[PET-MAD-S 1.6 (machine-learned potential)] SrAu2MgGe (Imm2, No. 44): frequency of the lowest Γ-point optical mode (negative values denote imaginary frequencies) = 56.41 cm^-1
[DFT (PBEsol)] wurtzite ZnSe (P6_3mc, No. 186): ω_max(Γ) of the simulation cell = 213.5 cm^-1
[DFT-LDA] KNaHOCl (Pm, No. 6) (remark: doubtful: it includes the strain energy of another functional's geometry): enthalpy of mixing ΔH_mix from the P21/m end members K2HOCl and Na2HOCl = 8.254 meV atom⁻¹
[DFT (PBEsol)] TaNiSi (C2/m, No. 12): average volume per atom = 13.2 Å^3/atom